Crystal & Functional & Remark & Result \\
\hline
amorphous Ni32Co28P22B18 & DFT (r2SCAN) & a learned potential made the glass & density 7.205 g/cm³; mean coordination 10.5; mean bond length 2.354 Å; formation energy -0.221 eV/atom \\
a-Co$_{57}$B$_{32}$P$_{11}$ & DFT (r2SCAN) & a learned potential made the glass & density 7.416 g/cm³; mean coordination 11.1; mean bond length 2.307 Å; formation energy -0.104 eV/atom \\
a-Al$_{2}$O$_{3}$-HfO$_{2}$-SiO$_{2}$ (37.5 mol% SiO$_{2}$ and 25 mol% Al$_{2}$O$_{3}$, balance HfO$_{2}$) & r2SCAN+rVV10 & a learned potential made the glass & density 4.900 g/cm³; Young's modulus 114 GPa; mean coordination of the cations 4.81; mean bond length 1.872 Å; formation energy -3.27 eV/atom \\
a-Te$_{84}$Si$_{16}$ & r2SCAN+rVV10 & a learned potential made the glass & density 5.121 g/cm³; Young's modulus 18.6 GPa; mean coordination 2.46; mean bond length 2.684 Å; formation energy 0.0716 eV/atom \\
a-Hf$_{0.76}$Si$_{0.24}$O$_{1.38}$N$_{0.41}$ & r2SCAN+rVV10 & a learned potential made the glass & density 8.125 g/cm³; Young's modulus 142 GPa; mean coordination of the cations 5.56; mean bond length 2.043 Å; formation energy -3.04 eV/atom \\
amorphous Sc$_{2}$O$_{3}$/SiO$_{2}$-doped HfO$_{2}$ (9.3 mol% Sc$_{2}$O$_{3}$ and 5.5 mol% SiO$_{2}$) & r2SCAN+rVV10 & a learned potential made the glass & density 8.302 g/cm³; Young's modulus 151 GPa; mean coordination of the cations 6.19; mean bond length 2.090 Å; formation energy -3.70 eV/atom \\
amorphous Ta$_{2}$O$_{5}$-doped HfO$_{2}$ (19 mol% Ta$_{2}$O$_{5}$) & r2SCAN+rVV10 & a learned potential made the glass & density 9.089 g/cm³; Young's modulus 136 GPa; mean coordination of the cations 6.37; mean bond length 2.078 Å; formation energy -3.49 eV/atom \\
Fe$_{54}$Co$_{28}$Sc$_{12}$Si$_{6}$ metallic glass & DFT (r2SCAN) & a learned potential made the glass & density 6.925 g/cm³; mean coordination 12.5; mean bond length 2.633 Å; formation energy -0.0342 eV/atom \\
a-HfO$_{2}$-TiO$_{2}$-Y$_{2}$O$_{3}$ (33.3 mol% TiO$_{2}$ and 11.1 mol% Y$_{2}$O$_{3}$, balance HfO$_{2}$) & r2SCAN+rVV10 & a learned potential made the glass & density 7.048 g/cm³; Young's modulus 136 GPa; mean coordination of the cations 6.32; mean bond length 2.112 Å; formation energy -3.64 eV/atom \\
amorphous Zr53Co31Al16 & DFT (r2SCAN) & a learned potential made the glass & density 6.619 g/cm³; mean coordination 12.1; mean bond length 2.935 Å; formation energy -0.189 eV/atom \\
amorphous Al$_{2}$O$_{3}$-doped SiO$_{2}$ (15.6 mol% Al$_{2}$O$_{3}$) & r2SCAN+rVV10 & a learned potential made the glass & density 2.392 g/cm³; Young's modulus 75.9 GPa; mean coordination of the cations 4.02; mean bond length 1.658 Å; formation energy -3.00 eV/atom \\
a-S$_{81}$Sb$_{19}$ & a learned potential & - & density 3.024 g/cm³; number density 37.09 atoms/nm³ \\
a-Si$_{0.5}$Y$_{0.33}$Al$_{0.17}$O$_{1.03}$N$_{0.48}$ & r2SCAN+rVV10 & a learned potential made the glass & density 3.710 g/cm³; Young's modulus 120 GPa; mean coordination of the cations 4.81; mean bond length 1.991 Å; formation energy -2.66 eV/atom \\
a-ZnO-MgO-In$_{2}$O$_{3}$-Ga$_{2}$O$_{3}$ (33.7 mol% MgO, 6.7 mol% In$_{2}$O$_{3}$ and 5.6 mol% Ga$_{2}$O$_{3}$, balance ZnO) & r2SCAN+rVV10 & a learned potential made the glass & density 4.987 g/cm³; Young's modulus 106 GPa; mean coordination of the cations 4.41; mean bond length 2.004 Å; formation energy -1.99 eV/atom \\
amorphous Co63Ta19Ni18 & DFT (r2SCAN) & a learned potential made the glass & density 11.26 g/cm³; mean coordination 12.3; mean bond length 2.575 Å; formation energy 0.0269 eV/atom \\
a-Se$_{41.5}$As$_{37}$Ge$_{11.5}$Sb$_{10}$ & a learned potential & - & density 4.563 g/cm³; number density 33.92 atoms/nm³; mean coordination 2.738 \\